CsK2Cd3As3 (space group P-62m)
functional: HSEsol
calculated smallest valence-to-conduction band separation at the same k-point: 0.48 eV
density: 4.56 g cm⁻³
E_compound − E_competing phases: 58 meV atom⁻¹

CdFeIn2Cl4 (space group I-4)
functional: r²SCAN+rVV10
calculated smallest valence-to-conduction band separation at the same k-point: 0.85 eV

K3CuS2 (space group R-3c)
functional: HSEsol
calculated smallest valence-to-conduction band separation at the same k-point: 3.40 eV
density: 2.28 g cm⁻³
E_compound − E_competing phases: -22 meV atom⁻¹

LiAuS2 (space group C2/m)
functional: HSE06+D3
calculated smallest valence-to-conduction band separation at the same k-point: 1.46 eV
density: 6.03 g cm⁻³
E_compound − E_competing phases: 94 meV atom⁻¹

Tl2Zr(BO3)2 (space group R-3m)
functional: HSE06
calculated smallest valence-to-conduction band separation at the same k-point: 4.78 eV

Na2Ag2GeO4 (space group Pban)
functional: HSE06
calculated smallest valence-to-conduction band separation at the same k-point: 2.10 eV

chalcopyrite AgFeSe2 (space group I-42d)
functional: HSE06
calculated smallest valence-to-conduction band separation at the same k-point: 1.81 eV

Sr2CeO4 (space group I4/mmm)
functional: PBE
calculated smallest valence-to-conduction band separation at the same k-point: 2.57 eV

CsGaGe2Te6 (space group P1)
functional: HSEsol
calculated smallest valence-to-conduction band separation at the same k-point: 1.82 eV
density: 5.29 g cm⁻³
E_compound − E_competing phases: -7 meV atom⁻¹

RbNaPdH2 (space group P4/nmm)
functional: HSE06
calculated smallest valence-to-conduction band separation at the same k-point: 1.66 eV
density: 3.67 g cm⁻³
E_compound − E_competing phases: 49 meV atom⁻¹

Na2CdO2 (space group Pna21)
functional: HSE06
calculated smallest valence-to-conduction band separation at the same k-point: 1.90 eV
density: 4.41 g cm⁻³

Zn2P2Se6 (space group R-3)
functional: HSE06
calculated smallest valence-to-conduction band separation at the same k-point: 2.49 eV

AgBiF4 (space group I41/amd)
functional: HSE06
calculated smallest valence-to-conduction band separation at the same k-point: 4.87 eV

RbBiSb (space group C2/m)
functional: HSE06
calculated smallest valence-to-conduction band separation at the same k-point: 0.51 eV

BaAgSb (space group P6_3/mmc)
functional: HSE06
calculated smallest valence-to-conduction band separation at the same k-point: 1.03 eV

TlAl4As5 (space group I-4)
functional: HSE06
calculated smallest valence-to-conduction band separation at the same k-point: 2.00 eV

MgCN2 (space group P6_3/mmc)
functional: HSE06
calculated smallest valence-to-conduction band separation at the same k-point: 5.45 eV
density: 2.45 g cm⁻³
E_compound − E_competing phases: -266 meV atom⁻¹

ScNbPd2Sn2 (space group I-42d)
functional: HSE06
calculated smallest valence-to-conduction band separation at the same k-point: 0.89 eV

LiBePS4 (space group I-4)
functional: PBE
calculated smallest valence-to-conduction band separation at the same k-point: 2.88 eV

CsVN2 (space group C2/c)
functional: HSE06
calculated smallest valence-to-conduction band separation at the same k-point: 1.93 eV

RaZrF6 (space group R-3)
functional: HSE06
calculated smallest valence-to-conduction band separation at the same k-point: 9.15 eV

Ra2LaReO6 (space group Fm-3m)
functional: PBE0
calculated smallest valence-to-conduction band separation at the same k-point: 1.60 eV
density: 8.91 g cm⁻³

Sr2PI (space group Fd-3m)
functional: HSEsol
calculated smallest valence-to-conduction band separation at the same k-point: 2.00 eV
calculated band gap with SOC: 1.98 eV
density: 4.15 g cm⁻³
E_compound − E_competing phases: 11 meV atom⁻¹

InAsO4 (space group Cmcm)
functional: r²SCANh
calculated smallest valence-to-conduction band separation at the same k-point: 3.52 eV
density: 5.40 g cm⁻³
E_compound − E_competing phases: -84 meV atom⁻¹

NaY2NbO6 (space group P2_1/c)
functional: HSE06
calculated smallest valence-to-conduction band separation at the same k-point: 5.32 eV

LiNbO3-type LiUO3
functional: r²SCAN+U
calculated smallest valence-to-conduction band separation at the same k-point: 2.38 eV

LiAlS2 (space group Pna2_1)
functional: r²SCANh
calculated smallest valence-to-conduction band separation at the same k-point: 5.54 eV
density: 2.05 g cm⁻³
E_compound − E_competing phases: -90 meV atom⁻¹

NaPrO2 (space group I4_1/amd)
functional: HSE06
remark: 4f levels left out
calculated smallest valence-to-conduction band separation at the same k-point: 4.86 eV

double perovskite Ba2NiMoO6
functional: HSE06
calculated smallest valence-to-conduction band separation at the same k-point: 3.74 eV

Cs2In3Br9 (space group P-3m1)
functional: HSE06
calculated smallest valence-to-conduction band separation at the same k-point: 2.05 eV

CsHg4Cl5 (space group P4/nmm)
functional: HSE06
calculated smallest valence-to-conduction band separation at the same k-point: 3.45 eV

SbAsO3 (space group P2_1/c)
functional: HSE06
calculated smallest valence-to-conduction band separation at the same k-point: 4.74 eV
calculated band gap with SOC: 4.59 eV